{"formula": "cubic tungsten triselenide", "sg": "Pm-3m", "case": "+2.4% biaxial (001) strain at constant perpendicular cell length", "xc": "vdW-DF-cx", "⟨σ_∥⟩ (tension positive) [GPa]": 4.066}
{"formula": "rhombohedral CaBi2HfO6", "sg": "R3", "case": "-3.6% biaxial (0001) strain at constant perpendicular cell length", "xc": "DFT-PBEsol", "⟨σ_∥⟩ (tension positive) [GPa]": -13.23}
{"formula": "O3-sodium cobalt oxide", "case": "-1% equibiaxial strain in (0001)", "xc": "DFT-PBEsol", "remark": "doubtful", "⟨σ_∥⟩ (tension positive) [GPa]": -3.863}
{"formula": "monoclinic BiIn2SbTe6", "sg": "Pm", "case": "+3% biaxial (001) strain at constant perpendicular cell length", "xc": "rVV10", "⟨σ_∥⟩ (tension positive) [GPa]": 2.155}
{"formula": "rhombohedral PbSnSSe", "sg": "R3m", "case": "-3% equibiaxial strain in (0001)", "xc": "rSCAN", "⟨σ_∥⟩ (tension positive) [GPa]": -2.550}
{"formula": "tetragonal Hf4SnPbAs6", "sg": "I-42m", "case": "+1.6% biaxial (100) strain at constant perpendicular cell length", "xc": "DFT-PBEsol", "⟨σ_∥⟩ (tension positive) [GPa]": 4.169}
{"formula": "Na", "sg": "Im-3m", "case": "-2.25% biaxial strain in the (111) plane", "xc": "hybrid DFT (HSE06)", "remark": "doubtful: differences from other cells or methods may come from unequal k-meshes, smearings or other settings", "⟨σ_∥⟩ (tension positive) [GPa]": -0.462}
{"formula": "tetragonal Co4Rh", "sg": "I4/m", "case": "+1% equibiaxial strain in (001)", "xc": "DFT (r2SCAN)", "remark": "doubtful: two programs disagree under PBEsol", "⟨σ_∥⟩ (tension positive) [GPa]": 1.879}
{"formula": "rhombohedral KNbO3", "sg": "R3m", "case": "+1% biaxial strain in the (10-10) plane", "xc": "DFT-PBEsol", "⟨σ_∥⟩ (tension positive) [GPa]": 1.936}
{"formula": "orthorhombic Ag8CuNi", "sg": "Cmmm", "case": "+3% equibiaxial strain in (001)", "xc": "DFT (r2SCAN)", "⟨σ_∥⟩ (tension positive) [GPa]": 2.319}
{"formula": "tetragonal tungstic oxide", "sg": "P-421m", "case": "-2.25% biaxial (100) strain at constant perpendicular cell length", "xc": "vdW-DF-C09", "⟨σ_∥⟩ (tension positive) [GPa]": 0.514}
{"formula": "monoclinic In2SnBi2", "sg": "C2/m", "case": "-1% equibiaxial strain in (100)", "xc": "DFT-PBEsol", "⟨σ_∥⟩ (tension positive) [GPa]": -0.753}